We ran DFT-HSE06 on KFr3Br4 (Cmmm, no. 65) (-3% uniaxial strain along [010]) and found that its cell parameter a is 10.40 Å, its cell parameter along the b axis is 14.17 Å, its c lattice constant is 5.182 Å, its density is 4.468 g cm⁻³, its average nearest-neighbour interatomic distance is 3.502 Å and its minimum first-shell coordination distance d_min of K is 3.375 Å. We ran DFT (LDA) on PbPd5P (P4/mmm, no. 123) and found that its formation energy from the elements is -0.45 eV per atom. When NbCo2B4 (Immm) is calculated with DFT-PBEsol, the θ_D from the mean sound velocity is 866.2 K. We ran DFT-r2SCAN on inverse perovskite Sr3GeO (Pnma, no. 62) (+1.2% uniaxial strain along [010]) and found that its strain energy is 0.955 meV/atom and its uniaxial stress (+ tensile, − compressive) is 1.039 GPa. When TlTeS (P21/c) is calculated with MVS (remark: doubtful: so small a gap may close between the k-points), the absorption edge at α = 10 μm⁻¹ is 1.996 eV, the R at 589 nm is 36.80 %, the RI at 589 nm is 3.973, the k at 589 nm is 0.642, the RI at 193 nm is 1.740 and the k at 193 nm is 1.673. When O1-nickel dioxide (P-3m1, no. 164) (+3.38% shear strain between [11-20] and [1-100]) is calculated with HSE06+D3, the calculated bandgap energy is 2.54 eV. We ran DFT-r2SCAN on InZn2MnN (P4/mmm, no. 123) and found that its average DOS within approximately ±0.2 eV of the Fermi level is 0.368 states/eV per atom, its spin polarization near E_F is 5.24 % and its largest local magnetic moment (spin contribution) is 3.817 μB. We ran DFT-r2SCAN on TiIn3Sc3Se8 (R-3m, no. 166) and found that its calculated bandgap energy is 0.00 eV.